Computed values

compound & case & theory & remark & segregation energy from the film's middle (negative if favorable) [eV per Be] \\
\hline
unsupported 6-cation-layer ZrO$_{2}$ ($\bar{1}$11) slab cleaved from the monoclinic P21/c phase & clean surfaces, 1 Be substituting for Zr and 1 O vacancy per 44 Å² cell, dopants in the subsurface (second) cation layer & LDA on r²SCAN+rVV10 geometries & the same calculation in r2SCAN+rVV10 missed its lab check; includes a lasting rearrangement of the host; includes a move of the O vacancy to the surface & -0.860 \\